Computed values

crystal; symmetry; case; lab value; method; remark; result
PdMnGe2; P2_1/m; -; -; r2SCAN; the magnetic order is undecided; total magnetic moment per atom 0.8 μ_B/atom
GeWTe3; P-1; -; -; r2SCAN+rVV10; -; heat of formation -0.1 eV per atom
CoMoSi; Imma; -; -; r2SCAN; -; mean atomic volume 12 A^3/atom
AlPd2Mn2; I4/mmm; (1 0 3) surface; -; r2SCAN; -; WF 4.0 eV
PtRh2V; P4/mmm; -; -; r2SCAN; -; "highest magnetic moment on any atom 0.89 μ_B; saturation magnetisation μ_0M_s 0.00 T; absolute DOS spin polarization at EF 0.00 %; lowest energy among non-FM spin configurations, referenced to FM -9 meV per magnetic atom"
copper(II) sulphide (CuS); R-3m; -; "CuS (P63/mmc): cohesive energy = 670.2 kJ/mol (298 K); CuS (covellite, P63/mmc): density = 4.681 g/cm³"; r2SCAN+rVV10; -; "theoretical density 4.79 g cm⁻³; cohesive energy of the solid 3.89 eV per atom; total DOS at the Fermi energy 0.565 per eV per atom"
Nb2CaS6; P2_1/c; -; -; r2SCAN; -; heat of formation -1.3 eV per atom
AlThSi2; P-6m2; -; -; r2SCAN; -; mean atomic volume 22 A^3/atom
Cu2BaS2; Pnma; (0 1 2) surface; -; r2SCAN; -; surface formation energy 0.6 J/m²
RuZrO4; P2_12_12; -; -; r2SCAN; -; E(lowest non-altermagnetic order) − E(lowest altermagnetic order) -85.6 meV per magnetic atom
MnCoF6; C2/c; -; -; r2SCAN+U; -; heat of formation -2.5 eV per atom
AgPt3Ti2; Pmm2; -; -; r2SCAN; -; "theoretical density 13.74 g cm⁻³; energy relative to the most stable decomposition products 32 meV/atom; cohesive energy of the solid 5.70 eV per atom; total DOS at the Fermi energy 0.51 per eV per atom"
Pt6VTa; P4/mmm; double counting: fixed, bands: pbesol, kelvin: 600; -; PBEsol+DMFT at 600 K with a fixed double counting; -; minimum of the magnetic-ion character at the VBM and at the CBM (DMFT, 0 if gapless or if the gap is set by a wide band) 0.00 %
MgB12H9; Cm; -; -; r2SCAN; -; heat of formation -0.2 eV per atom
Li2MgSiTe4; C2/m; -; -; r2SCAN+rVV10; -; "theoretical density 4.15 g cm⁻³; cohesive energy of the solid 3.08 eV per atom"
PrZrCl7; P42/mmc; -; -; r2SCAN+rVV10; 4f moments left out; total magnetic moment per atom 0.0 μ_B/atom
Sc4FeMn3Cu4Lu4O20; Cm; -; -; r2SCAN+U; -; mean atomic volume 13 A^3/atom
WPbBa2O6; Fm-3m; (1 1 1) surface; -; r2SCAN; -; surface formation energy 0.3 J/m²
Zn3AsON3; Cm; -; -; r2SCAN; -; bulk modulus 157 GPa
NiPbNa4O3; P4/mmm; -; -; r2SCAN; -; total magnetic moment per atom 0.0 μ_B/atom
ZnNi3S4; P3m1; -; -; r2SCAN+rVV10; -; "highest magnetic moment on any atom 1.30 μ_B; saturation magnetisation μ_0M_s 0.00 T; absolute DOS spin polarization at EF 0.00 %"
Al6Ni4BeNaO18; P2_1/m; -; -; r2SCAN; -; "shear elastic modulus 123 GPa; E-modulus 305 GPa"
MgSr3GeP4; P2_1/c; -; -; r2SCAN; -; mean atomic volume 26 A^3/atom
lithium alanate (LiAlH4); Pnma; -; -; r2SCAN; -; "average H2 desorption energy for complete release 0.49 eV per molecule; total releasable H2 content by weight 10.62 %"